DFT results

Q: What does PBE0-D3(BJ)//ωB97X-D3(BJ) give for dissociative attachment (e + VCl → V + Cl⁻, gas phase) (remark: not checked against measurements; a ground state's spin is unsure)?
A: The thermochemical reaction threshold ΔE(0 K) is 1.16 eV.

Q: What does PBE0-D3(BJ)//ωB97X-D3(BJ) give for the gas-phase ion-pair formation e⁻ + Si(NH3) → Si⁻ + NH3⁺ + e⁻ (remark: not checked against measurements)?
A: The thermochemical reaction threshold ΔE(0 K) is 9.65 eV.

Task: estimate the B2GP-PLYP-D3(BJ)//ωB97X-D3(BJ) result for the gas-phase ion-pair formation e⁻ + AlMe2(SMe) → AlMe(SMe)⁺ + CH3⁻ + e⁻ (remark: not checked against measurements).
Answer: thermochemical reaction threshold ΔE(0 K) 9.90 eV

Task: estimate the CCSD(T)//ωB97X-D3(BJ) result for the electron-impact fragmentation of NiI2 gas into the cation NiI⁺ and the atomic anion I⁻ (remark: not checked against measurements; a ground state's spin is unsure).
Answer: thermochemical reaction threshold ΔE(0 K) 8.10 eV